First-principles data

## I41/a ZrGeO4(001) on Pm-3m Ca3SnO(100)
r²SCAN+rVV10 results
work of separation per unit area: 1.05 J/m²
shortest nearest-neighbour distance across the interface: 1.78 Å
potential step due to the interface dipole: 1.24 eV

## Cd contact to Si (100)
DFT-r2SCAN results
interface energy E_int: 0.853 J/m²

## P63/mmc Pt2Si3(0001) on Ia-3 Lu2O3(110)
r²SCAN+rVV10 results
remark: this method failed a lab check: work of separation
work of separation per unit area: 1.77 J/m²

## cubic SrZrO3 (110) deposited on tetragonal CuGaS2 (110)
r²SCAN+rVV10 results
work of separation per unit area: 1.16 J/m²
shortest nearest-neighbour distance across the interface: 1.83 Å
potential step due to the interface dipole: -0.945 eV